compound, space group, functional, lowest Γ-point phonon frequency excluding acoustic modes (imaginary reported as negative) [cm^-1]
LiLuS₂, "I4₁/amd, #141", PET-OMat-S (machine-learned potential), 75.31